Formula	Symmetry	Theory	Remark	ΔH_mix relative to VNbS₄ (Cmmm) and VTaS₄ (Cmmm) [meV atom⁻¹]
V₂TaNbS₈ (vanadium tantalum niobium sulfide)	Immm	MACE-MPA-0 (machine-learned potential)	doubtful: the cell and its end members may not have kept one structure	-1.335